First-principles data

r2SCAN run on LiTaF₆ in C2/m finished: static εr = 5.8
r2SCAN run on RbSnH2 in C2, on the lattice of RbGeH2 finished: static εr = 5.3